{"formula": "B1 LiCl", "case": "-2% equibiaxial strain in (001)", "xc": "PBE+D3(BJ)", "ΔE vs. the undeformed cell [meV atom⁻¹]": 4.344, "⟨σ_∥⟩ (tension positive) [GPa]": -1.880}
{"formula": "WSSe", "case": "2D form, -1% in-plane biaxial strain", "xc": "Stillinger-Weber (force field)", "ΔE vs. the undeformed cell [meV atom⁻¹]": 2.885, "mean in-plane stress (σ_xx + σ_yy)/2 (negative in compression) [N/m]": -1.584}